Calculated properties

Compound & Space group & Case & Functional & Remark & Result \\
\hline
amorphous gallium-zinc oxide (5:1 Ga:Zn) & - & 14 non-hydroxyl O atoms (those within 4 Å of the defect) at interstitial H (charge +1; as a hydroxyl; nearest metals Ga at 2.4 Å, Ga at 2.5 Å, Ga at 2.7 Å, Ga at 3.1 Å and Ga at 3.4 Å) & r2SCAN & not checked against measurements; a learned potential made the glass; includes a lasting rearrangement of the glass; without the cell's charged background, about 0.2 eV higher per unit of positive charge & mean initial-state ΔE_B(O 1s) relative to the same atoms with no defect 0.07 eV \\
gallium(III) antimonide & #216 & Sb knock-on, one 17.2 eV recoil event along [-0.08 -1 -0.75] in a 144-atom cell at 0 K, 4-fold coordinated by Ga, launched 33° from the vector to a bonded neighbour, initial line of flight passing 0.7 Å from the Sb atom 4.3 Å ahead & r²SCAN molecular dynamics & - & distance of the primary knock-on atom (PKA) from its initial position at 862.58 fs 2.21 angstrom \\